When the (110) surface of FeCo2NiB2 (Fmm2) (7.2 Å film) is calculated with BLYP, the magnetic moment per atom is 0.75 μB/atom.